DFT results

According to hybrid DFT (HSE06), ordered In0.2Al0.8As0.8Sb0.2 (R3m, #160) (biaxially strained by -1% in the (0001) plane) has a theoretical Eg of 1.34 eV. At the DFT-PBEsol level, ZnRh2Ba2 (R-3m, #166) shows an enthalpy of formation of -0.26 eV atom⁻¹.